Simulation summary

| crystal | system | method | remark | ⁹¹Zr isotropic hyperfine coupling constant [MHz] |
|---|---|---|---|---|
| monoclinic ZrO2 | C incorporated on the O sublattice (CO), charge +3, spin 1/2, on the O site with 3 Zr at a mean 2.09 Å, about C1 symmetry, nucleus: Zr with 6 O at 2.03 to 2.32 Å and 1 C at 2.48 Å, 2.48 Å from the atom with the most spin | PBEsol on HSE06 geometries | the isotropic part is numerically unsure by about 3 MHz; the isotropic part lacks core polarization | -38.0 |